| Compound | Space group | Method | Density of electronic states g(E) within roughly 0.2 eV on either side of the Fermi level [states/eV per atom] |
|---|---|---|---|
| CoPtPd2Si5 | P3m1, No. 156 | DFT (r2SCAN) | 0.348 |